Simulation summary

* tetragonal Sc$_{2}$MgAg$_{2}$Au$_{2}$In [P$\bar{4}$m2, no. 115]: r2SCAN ħω_p (intraband, unscreened) 4.81 eV, lowest bare plasma energy over all polarisations 4.72 eV, energy of the lowest plasmon mode 11.49 eV, plasmonic quality factor −ε$_{1}$/ε$_{2}$ at 633 nm 0.57, solar absorptance of an opaque sample 39 %, luminous transmittance of a 10 nm thick film 40 %
* tetragonal Ca$_{2}$CuZn$_{4}$Si$_{3}$ [P$\bar{4}$m2, no. 115]: r2SCAN maximum ρλ over the transport axes 47.9 ×10⁻¹⁶ Ω m²
* Sc4SiC2Bi [P-6m2]: r2SCAN single-crystal elastic constant C11 201 GPa, single-crystal elastic constant C12 66.6 GPa, single-crystal elastic constant C13 48.8 GPa, single-crystal elastic constant C33 195 GPa, single-crystal elastic constant C44 55.9 GPa
* monoclinic AlSb$_{3}$Se$_{6}$ [P2$_{1}$/m, no. 11]: r²SCAN+rVV10 minimum Al–Se interatomic distance 2.45 Å, minimum Sb–Se interatomic distance 2.63 Å
* orthorhombic silver copper sulfide (AgCuS) [Fddd, no. 70]: r2SCAN m$_{h}$* along b 0.83 mₑ, a-axis hole effective mass 0.86 mₑ, effective mass of holes in the c direction 1.1 mₑ
* hexagonal Ti$_{4}$GaSnC$_{2}$ [P$\bar{6}$m2, no. 187]: r2SCAN shear modulus μ 112 GPa, tensile modulus 269 GPa, Poisson's ratio 0.20, ρ 5.89 g/cc, bulk modulus 149 GPa, A^U 0.01
* tetragonal Ba$_{2}$GeBi$_{5}$ [I4mm, no. 107]: r²SCAN+rVV10 minimum Ge–Bi interatomic distance 2.87 Å, minimum Ba–Bi interatomic distance 3.69 Å
* Sr5Ru2N6 [C2/c]: r2SCAN maximum ρλ over the transport axes 93.3 ×10⁻¹⁶ Ω m²
* tetragonal PtSn$_{5}$Se$_{4}$ [I4/mmm, no. 139]: r²SCAN+rVV10 maximum ρλ over the transport axes 55.8 ×10⁻¹⁶ Ω m²
* CsCl-type TmCd [Pm$\bar{3}$m, no. 221]: r2SCAN B$_{0}$ 67 GPa
* monoclinic La$_{6}$PTe$_{3}$S$_{2}$ [C2/m, no. 12]: r²SCAN+rVV10 mean atomic volume 30 Å^3/atom
* rhombohedral Pr$_{2}$Cr$_{3}$Co$_{14}$ [R$\bar{3}$m, no. 166]: r2SCAN N_5d(E$_{F}$) of Pr in states/(eV·Pr atom) 0.47, N_3d(E$_{F}$) of Cr in states/(eV·Cr atom) 1.18, N_3d(E$_{F}$) of Co in states/(eV·Co atom) 1.00